formula  system  theory  remark  reaction energy without zero-point or thermal corrections [eV]  reaction free energy ΔG(T = 200 °C, p_i = 1 bar for each gas) [eV]  reaction free energy ΔG(T = 300 °C, p_i = 1 bar for each gas) [eV]  reaction free energy ΔG(T = 400 °C, p_i = 1 bar for each gas) [eV]
the reaction MoF5(g) + 5/4 N2H4(g) → Mo(s) + 5/4 N2(g) + 5 HF(g)  -  RPBE//rev-vdW-DF2  this method missed its lab check, putting depositions too far uphill  0.17  -2.55  -3.06  -3.57
reaction 1/2 [RhCl(PF3)2]2(g) + 1/4 CH3OH(g) → Rh(s) + 2 PF3(g) + 1/4 CO(g) + HCl(g)  -  optB88-vdW//rev-vdW-DF2  this method missed its lab check, putting depositions too far uphill  1.50  -0.59  -0.97  -1.34
the reaction Ru(acac)3(g) + 3 chd(g) → Ru(s) + 9/2 cyclo[CH2CH2CH2CH2CHCH](g) + 6 CO(g)  acac: acetylacetonate, chd: 1,3-cyclohexadiene  rev-vdW-DF2  this method missed its lab check, putting depositions too far uphill  3.32  -1.59  -2.53  -3.46